compound & symmetry & system & method & result \\
\hline
SrZnAlSi$_{2}$ & P3m1 & - & PBE+D3 & calculated electronic band gap 0.00 eV \\
CaF$_{2}$ & - & (010)-cut slab, ca. 7 Å thick, outermost fluorine exchanged for hydrogen & DFT-PBEsol & out-of-plane distance between the outermost atoms 6.132 Å; d$_{NN}$ between a substituted site and the rest of the film 2.255 Å \\